First-principles data

## O vacancy filled by one H in amorphous InGaZnO4, q = +1, d(H–Zn) = 1.57 Å, d(H–In) = 2.25 Å, d_min(H···O) = 2.48 Å
r²SCAN results
remark: a learned potential made the glass; this method's wavenumbers just missed their lab check
highest H vibrational frequency in the harmonic approximation: 1749 cm⁻¹
Bader charge on H: -0.40 e